Calculated properties

Crystal  Symmetry  System  Theory  Result
ordered GeTe0.5Se0.5  Pmc21, #26  (110) slab, Ge2TeSe termination above Ge2TeSe, from the bulk band edges  HSE06 hybrid DFT  VBM depth below vacuum 4.39 eV
β-Fe2O5P  -  (110) slab, half a layer of Fe2O4 termination above OP, Fe2O4 and OP, pattern: 1 of 2 that end so  r2SCAN meta-GGA  surface formation energy 1.28 J m-2